Crystal	Space group	System	Method	Remark	Substitutional energy [eV]
YMnPt6	P4/mmm	Cu substituting for Pt (next to 4 Mn and 8 Pt), 1 in 24	PBEsol	-	0.3
Zr7C3N4	Cm	B substituting for C (site 2 of 3), 1 in 9	r2SCAN	-	1.1
Li7TaO6	R3	Se substituting for O (6-fold site), 1 in 24	LDA	doubtful: it includes the strain energy of another functional's geometry	4.9
CuInSiTe4	I-4	point defect Cd_In, 1 of 5 replaced	LDA	-	0.4
Ca4Al6O13	I-43m	Ti substituting for Al, 1 in 12	PBEsol	-	1.6
CuGa2Te4	P-42m	I substituting for Te, 1 in 16	r2SCAN	-	-0.4
L12 TaIr3	-	point defect W_Ta, 1 of 8 replaced	LDA	doubtful: it includes the strain energy of another functional's geometry	1.5
La3CoSn	Pm-3m	point defect Cu_Co, 1 of 8 replaced	r2SCAN	doubtful: it includes the strain energy of another functional's geometry	1.1